At the RPA@PBEsol level, Co₃Si₂ in #166 (remark: doubtful: it includes the strain energy of another functional's geometry) shows a formation energy of -0.23 eV per atom.